DFT results

HSE gives an In atom (bonded to 6 O at 2.01 to 2.45 Å; 0.7 Å into the amorphous SiO2 from the interface) in a stack of amorphous SiO2 film on amorphous InGaZnO4 (remark: one small model of the interface) a q_IAO(In) in the ground state of 1.30 e.
HSE06 on r²SCAN geometries predicts that an In atom (bonded to 5 O; 3.67 Å from the defect) at an O vacancy holding one H (charge +1; as H on metal; the missing O was bonded to 1 In, 1 Ga and 2 Zn; nearest metals Ga at 1.8 Å, Zn at 2.0 Å, Zn at 2.4 Å, In at 2.6 Å and Zn at 3.5 Å) in amorphous In-Ga-Zn oxide (In:Ga:Zn = 2:1:3) (remark: such values missed their lab check, which had only other elements; a learned potential made the glass) has a C_Q (e²qQ/h) of ¹¹⁵In of 389 MHz.
ωB97M-V//ωB97X-D3(BJ) gives the gas-phase ion-pair formation e⁻ + LaCl2(NEtMe) → LaCl2⁻ + NEtMe⁺ (rearranged) + e⁻ (remark: not checked against measurements) a thermodynamic threshold energy at 0 K of 7.75 eV.
LAK ΔSCF on r²SCAN geometries gives a Hf atom (bonded to 6 O at 1.99 to 2.21 Å; bonded to the added O; 3.1 Å into the monoclinic HfO2(010) from the electrode's outer plane) at interstitial O (1.7 Å into the monoclinic HfO2(010) from the electrode's outer plane) in a stack of monoclinic HfO2(010) between TiN(001) electrodes with 3.7 more O per nm² (remark: atoms' shifts narrowly missed their lab check; one small model of the interface; includes a wider rearrangement of the stack; a final state screened by an electron from the metal, up to 1 eV under the poorly screened one; the shift's zero is unsure by a few tenths of an eV; the frozen core made Hf's shifts 21% too large in test molecules) a hafnium 4f core-electron binding energy relative to its average between 3 and 5.5 Å from the metal in defect-free monoclinic HfO2(010) of -0.34 eV.
HSE gives an O vacancy holding two H in amorphous InGaZnO4 (cooled at 270 K/ps) (Fermi level at the conduction band minimum (CBM), statistics over 8 possible electron trap sites) (remark: a learned potential made the glass; not checked against measurements) a percentage of sites favoring the +2 charge state energetically of 100 %.
a collision-limit estimate on PBE0-D3(BJ) gives the gas-phase reaction Al(NMe2)(OiPr)2 → Al(NMe2)(OiPr) + OiPr (remark: not checked against measurements) a log10(k∞,max/s⁻¹) at 200 °C of -30.3, a log10(k∞,max/s⁻¹) at 300 °C of -21.5 and a log10(k∞,max/s⁻¹) at 400 °C of -15.2.
r²SCAN+rVV10 predicts that the ilmenite phase of YAlO3 (R-3, stress-free) (remark: not checked against measurements; the ilmenite-type cell's phonons weren't tested) has a smallest unit cell dimension of 5.196 Å, a second-longest lattice constant of 5.196 Å, a maximum cell edge length, max(a, b, c) of 14.350 Å, a volume per f.u. of 55.91 Å^3 and a maximum displacement from an ideal lattice site of 0.10 Å.
DFT-LDA gives P21/c monoclinic Hf0.5Zr0.5O2 with 3.12% La and 3.12% Sc cation-site substitution and 1.56% compensating O-site vacancies (cell and ions relaxed to zero stress, single Hf15Zr15LaScO63 SQS cell) (remark: not checked against measurements) an energy above the polar orthorhombic phase (Pca2_1) of -28.6 meV per formula unit.